LDA (VWN) predicts that HfMoSi4 (Cmme) (remark: doubtful) has a N(E) within ~0.4 eV of EF of 0.296 states/eV per atom.
RPBE predicts that Hf3PbSe8 (Cmmm, #65) (+1.5% uniaxial strain along [010], other dimensions held) (remark: doubtful) has a N(E) within ~0.4 eV of EF of 0.443 states/eV per atom.